{"formula": "wurtzite AlP", "sg": "P63mc", "case": "+1% biaxial strain in the (0001) plane", "xc": "HSE06", "theoretical energy gap [eV]": 2.68, "experiment": "unstrained AlP (zincblende, F-43m): band gap = 2.45 eV (298 K, indirect)"}
{"formula": "CsMg4P2As", "sg": "P4/mmm", "xc": "SevenNet-0+D3(BJ) (machine-learned potential)", "polycrystalline shear modulus in the Voigt-Reuss-Hill approximation [GPa]": 15.39, "Hill-averaged Young's modulus [GPa]": 37.35, "elastic constant C11 [GPa]": 82.71, "elastic constant C12 [GPa]": 17.94, "elastic constant C13 [GPa]": 7.17, "elastic constant C33 [GPa]": 18.07}
{"formula": "Sr2ZrPdO6", "sg": "#225", "xc": "LDA", "V/N [A^3/atom]": 12.5}
{"formula": "LaInAl2N4", "sg": "#82", "xc": "r²SCAN", "theoretical density [g/cc]": 5.480, "average nearest-neighbour interatomic distance [Å]": 2.000, "lattice parameter a [Å]": 5.051, "c [Å]": 8.639, "average La-site bond length (4 nearest neighbors) [Å]": 2.390}
{"formula": "NiAs-type magnesium telluride", "sg": "#194", "case": "+1.5% biaxial strain in (0001), no Poisson relaxation", "xc": "r²SCAN", "total (electronic + ionic) dielectric constant": 20.4, "experiment": "unstrained MgTe (β, wurtzite, P63mc): static permittivity = 6.1"}
{"formula": "AuPbAs", "sg": "#156", "case": "in the unit cell of AuSbAs", "xc": "r²SCAN", "remark": "doubtful", "mean Fermi velocity ⟨v_F⟩ [10⁵ m/s]": 9.909}
{"formula": "Ca2Pd2In", "sg": "#71", "xc": "r²SCAN", "resistivity ρ at 300 K [μΩ cm]": 14.6}
{"formula": "W6PtGa", "sg": "#200", "xc": "PET-OMat-S (machine-learned potential)", "bulk elastic modulus [GPa]": 257}
{"formula": "tetragonal germanium dioxide", "case": "+4.5% [001]/[110] shear strain", "xc": "PBEsol", "elastic strain energy [meV atom⁻¹]": 8.458, "shear stress σ_s [GPa]": 6.392}
{"formula": "Ti2C (dititanium carbide)", "sg": "#162", "xc": "r²SCAN", "E_f [eV/atom]": -0.71}
{"formula": "SiGe", "sg": "Imm2", "case": "-1.6% biaxial strain in the (001) plane", "xc": "PBEsol", "elastic strain energy [meV atom⁻¹]": 5.432, "average of the two in-plane principal stresses (tension taken as positive) [GPa]": -2.456}
{"formula": "Ba2V2Se2OF2", "sg": "I4/mmm", "case": "-0.75% uniaxial strain along [100]", "xc": "r²SCAN", "remark": "not the ground state; doubtful: two programs disagree under PBEsol", "total magnetic moment per atom [Bohr magnetons per atom]": 0.67}
{"formula": "SrPbWMoO8", "sg": "#82", "xc": "PET-OMat-S (machine-learned potential)", "bulk elastic modulus [GPa]": 64}
{"formula": "AsNS2F6", "sg": "C2/m", "case": "at 1.5 GPa", "xc": "r2SCAN+rVV10", "V/N [A^3/atom]": 14.2}
{"formula": "Ga2AlB2Sb5", "sg": "#160", "xc": "r²SCAN", "theoretical density [g/cc]": 5.393, "average nearest-neighbour interatomic distance [Å]": 2.446, "lattice parameter a [Å]": 4.093, "c [Å]": 50.73, "mean first-shell distance at the Sb site [Å]": 2.512}
{"formula": "Ni2InSn", "sg": "#194", "xc": "HSE06", "remark": "without LO-TO splitting", "highest-frequency Γ mode without LO–TO splitting [cm⁻¹]": 222}